r²SCAN on HSE06 geometries predicts that Sc on Hf's site next to Ta on Hf's site in HfZrO4 (space group Pc) (polar orthorhombic phase, Hf and Zr in alternate (001) planes, charge +1, spin 1/2, about C1 symmetry, nucleus: Zr with 7 O at 2.02 to 2.27 Å, 2.27 Å from the atom with the most spin) (remark: the isotropic part lacks core polarization; in a test radical the isotropic part was over 25% off the all-electron value) has a ⁹¹Zr anisotropic hyperfine coupling constant b (A∥ = a + 2b) of 0.43 MHz.